{"formula": "BiBr3", "sg": "C2/m, monoclinic", "case": "2D form, 1 layer", "xc": "r2SCAN+D3(BJ)", "valence band maximum below the vacuum level [eV]": 7.47}
{"formula": "YAlO3(11-20) surface", "sg": "P3m1, trigonal", "case": "6.6 Å film", "xc": "PBE", "valence band maximum below the vacuum level [eV]": 4.64}
{"formula": "2H-WSSe", "sg": "P63mc", "case": "sheet, 4 layers", "xc": "r2SCAN+D3(BJ)", "remark": "doubtful", "valence band maximum below the vacuum level [eV]": 5.81}
{"formula": "t-ZrO2(100) surface", "case": "21.7 Å film", "xc": "PBEsol", "valence band maximum below the vacuum level [eV]": 5.96}
{"formula": "ordered Cs0.5K0.5Br(11-20) surface", "sg": "P-3m1, trigonal", "case": "9.4 Å film", "xc": "HSE06@PBE", "valence band maximum below the vacuum level [eV]": 6.61}
{"formula": "Cd2SeTe", "sg": "P3m1", "case": "(11-20) surface, 4.5 Å film", "xc": "PBE0@PBE", "valence band maximum below the vacuum level [eV]": 6.63}
{"formula": "AgNaCl2(110) surface", "sg": "P4/mmm, tetragonal", "case": "8.3 Å film", "xc": "HSE06@PBE", "valence band maximum below the vacuum level [eV]": 6.18}
{"formula": "BiSbS3", "sg": "R3m", "case": "sheet, 2 layers", "xc": "LDA", "remark": "doubtful", "valence band maximum below the vacuum level [eV]": 6.06}
{"formula": "Ge3SSeTe", "sg": "P3m1, trigonal", "case": "2D form, 1 layer", "xc": "LDA", "remark": "doubtful", "valence band maximum below the vacuum level [eV]": 5.72}
{"formula": "SnCs2Cl6(111) surface", "sg": "Fm-3m, cubic", "case": "11.5 Å film", "xc": "revPBE", "valence band maximum below the vacuum level [eV]": 6.69}
{"formula": "wurtzite ZnSe(10-10) surface", "sg": "P6_3mc, hexagonal", "case": "10.5 Å film", "xc": "PBEsol", "valence band maximum below the vacuum level [eV]": 5.76, "expt.": "ZnSe (F-43m): ionisation energy = 6.76 eV"}
{"formula": "alpha-cristobalite SiO2(100) surface", "case": "12.7 Å film", "xc": "PBE", "valence band maximum below the vacuum level [eV]": 7.25, "expt.": "SiO2 (amorphous): ionisation energy = 9.4 eV"}
{"formula": "Ga3Al3As4Sb2(010) surface", "sg": "Cm, monoclinic", "case": "6.3 Å film", "xc": "r²SCAN", "valence band maximum below the vacuum level [eV]": 4.89}
{"formula": "PbBr2(100) surface", "sg": "P4_2/mnm, tetragonal", "case": "14.1 Å film", "xc": "PBEsol", "valence band maximum below the vacuum level [eV]": 6.53}
{"formula": "PbS", "case": "(001) film, about 15 Å thick, with Zn for the outermost Pb", "xc": "HSE06", "valence band maximum below the vacuum level [eV]": 5.48}
{"formula": "InGaPSb", "sg": "P3m1", "case": "(11-20) surface, 8.4 Å film", "xc": "HSE06+D3(BJ)", "valence band maximum below the vacuum level [eV]": 5.34}
{"formula": "3C-SiC", "sg": "F-43m", "case": "(110) surface, 9.3 Å film, hydrogen-capped", "xc": "PBE+D3", "valence band maximum below the vacuum level [eV]": 5.09}
{"formula": "BiSbSeTe2", "sg": "P2_1/m, monoclinic", "case": "2D form, 1 layer", "xc": "r2SCAN+rVV10", "valence band maximum below the vacuum level [eV]": 5.32}
{"formula": "Mg3SSeTe(100) surface", "sg": "Imm2, orthorhombic", "case": "6.4 Å film", "xc": "r²SCAN", "valence band maximum below the vacuum level [eV]": 5.66}
{"formula": "Hf2PSe2Cl", "case": "2D form", "xc": "PBE", "valence band maximum below the vacuum level [eV]": 5.18}
{"formula": "InSr2PO6(110) surface", "sg": "Fm-3m, cubic", "case": "5.4 Å film", "xc": "HSE06@PBE", "valence band maximum below the vacuum level [eV]": 5.79}
{"formula": "CrYO3(100) surface", "sg": "Pnma, orthorhombic", "case": "11.2 Å film", "xc": "PBE", "remark": "not the ground state", "valence band maximum below the vacuum level [eV]": 4.06}
{"formula": "SnPbOF2(100) surface", "sg": "Pmmn, orthorhombic", "case": "8.0 Å film", "xc": "PBE+D3", "valence band maximum below the vacuum level [eV]": 5.89}
{"formula": "BiNaS2", "case": "thin film exposing the (11-20) face, about 8 Å thick ({110} on the underlying cubic axes)", "xc": "PBEsol", "valence band maximum below the vacuum level [eV]": 4.80}